Simulation summary

According to r²SCAN, Y$_2$CoC (Cmcm) (face: (0 1 0), rich: C) has a surface energy of the lowest termination of (010) at the C-rich limit of 0.63 J/m² and a work function of the lowest termination of (010) at the C-rich limit of 2.78 eV.